DFT results

r2SCAN+rVV10 predicts that a Sb-on-Se substitution (site 1 of 3) in monoclinic PdGeSe3 in C2/m (substituted fraction x = 1/18) has a substitutional energy of 1.27 eV.

PBEsol gives a Zn-on-Al substitution in cubic Ba2WAlO6 in Fm-3m (substituted fraction x = 1/4) a substitutional energy of 2.42 eV.

LDA gives Sn substituting for Ga (next to 4 P) in In5Ga2P5As2 in Cm (1 in 6) (remark: doubtful: it includes the strain energy of another functional's geometry) a substitutional energy of 0.81 eV.

r2SCAN+rVV10 gives As substituting for Si in Sr3SiO in Pnma (1 in 8) (remark: doubtful: it includes the strain energy of another functional's geometry) a substitutional energy of -1.41 eV.

PET-OMat-S (machine-learned potential) predicts that a Pb-on-Si substitution (site 5 of 8) in triclinic Si8Ge3Sn5 in P1 (substituted fraction x = 1/16) has a substitutional energy of 0.88 eV.

PET-OMat-S (machine-learned potential) gives a Rh-on-Mo substitution in D019 MoCo3 (substituted fraction x = 1/6) a substitutional energy of 0.90 eV.

HSE06 predicts that a Be-on-Si substitution in trigonal Mg2SiO4 in P-3m1 (substituted fraction x = 1/6) (remark: doubtful: the run may have ended in a false, metastable or unconverged electronic or spin state) has a substitutional energy of 7.38 eV.

PBEsol gives a Ga-on-Zn substitution in cubic Y2ZnAl in Fm-3m (substituted fraction x = 1/8) a substitutional energy of -0.57 eV.